low-density a-InGaZnO4 model with ρ = 5.53 g·cm⁻³, O atom (bonded to 1 In and 2 Ga; 3.58 Å from the defect) at interstitial H (charge +1; as a hydroxyl; nearest metals Zn at 2.4 Å, Ga at 2.5 Å, Ga at 2.5 Å, In at 2.6 Å and In at 3.0 Å) by LAK on r2SCAN geometries (remark: such values missed their lab check; a learned potential made the glass) → C_Q(¹⁷O) 5.22 MHz